First-principles data

bare Mo(110), surface Mo atom (bonded to H and 10 Mo, and to Si of the adsorbate; level with the adsorbate-free surface's top heavy atom; one of 2 alike) beside reacted SiH3 (split into SiH (on Mo) and 2 × H (on Mo)), coverage 0.89 per nm² by PBEsol ΔSCF on r²SCAN+rVV10 geometries (remark: its lab check passed, but had no case like this; other products may be lower) → Mo 3d5/2 BE (vs. EF, one-point calibration to experiment) 227.67 eV, Mo 3d5/2 binding energy shift relative to the substrate peak -0.22 eV